With r2SCAN+D3(BJ)-ATM, we obtain for a neutral interstitial C atom in Ga7Cu5Sc [#5] (26-atom supercell, referenced to the pure elements) (remark: doubtful: it includes the strain energy of another functional's geometry) a ΔEf of 2.85 eV.
Calculations on a neutral Ti self-interstitial in GaTi3C [#65] (30-atom supercell, referenced to the pure elements) with hybrid DFT (HSE06) (remark: doubtful: it includes the strain energy of another functional's geometry) yield a ΔEf of 2.60 eV.
With DFT (r2SCAN), we obtain for a neutral Pb-on-S antisite (site 4 of 4) in SnPbS2 [#12] (48-atom supercell, referenced to the pure elements) (remark: doubtful: the cells may differ in a second way, such as a distortion that only some of them made, so their differences needn't come from the stated change) a ΔEf of 2.43 eV.
Calculations on a neutral Ag-on-Ti antisite (site 1 of 2) in AgTi3S6 [#163] (40-atom supercell, referenced to the pure elements) with SevenNet-l3i5 (machine-learned potential) yield a ΔEf of 5.05 eV.
With OFR2, we obtain for a neutral N vacancy (5-fold site) in Hf6ScN8 [#225] (60-atom supercell, referenced to the pure elements) (remark: doubtful: it includes the strain energy of another functional's geometry) a ΔEf of 3.70 eV.
With PET-OMat-S (machine-learned potential), we obtain for a neutral Zr-on-Al antisite in Sn2AlZr5 [#15] (32-atom supercell, referenced to the pure elements) a ΔEf of 1.95 eV.
Calculations on a neutral Zr-on-Ag antisite in Zr4PtAg [P4/mmm] (24-atom cell, from the pure elements) with DFT (r2SCAN) yield a ΔEf of 0.97 eV.
Calculations on a neutral S self-interstitial in ZrHfSSe3 [#164] (48-atom supercell, referenced to the pure elements) with r2SCAN+rVV10+SOC (remark: doubtful: it includes the strain energy of another functional's geometry) yield a ΔEf of 1.03 eV.